Simulation summary

Q: What does LDA give for orthorhombic In₂Cs (No. 74)?
A: The lowest optical-branch frequency at the BZ center (negative for an imaginary mode) is 41.51 1/cm.

Q: What does PBEsol+D3(BJ) give for NaMgAs (R-3m) (remark: doubtful: it includes the strain energy of another functional's geometry)?
A: The E_f is -0.60 eV/atom.

Q: What does PBEsol give for tetragonal ZnAgIn₂ (No. 99)?
A: The out-of-plane (c-axis) ρλ product is 10.56 10⁻¹⁶ Ω m².

Q: What does HISS give for Cd2MnS3 (P63mc) (remark: not the ground state)?
A: The largest local magnetic moment (spin contribution) is 4.569 Bohr magnetons.

Q: What does r2SCAN+D3(BJ)-ATM give for monoclinic As₃PS₆ (No. 4)?
A: The volume per atom is 23.7 Å³/atom.

Q: What does PBEsol give for hexagonal SnPdY (No. 189)?
A: The E_f is -1.00 eV/atom.

Q: What does PBEsol give for orthorhombic AlZn₂Pt₃ (No. 65)?
A: The lowest optical-branch frequency at the BZ center (negative for an imaginary mode) is -48.41 1/cm.

Q: What does r²SCAN give for Mo4Cr (P-1)?
A: The volume per atom is 14.8 Å³/atom.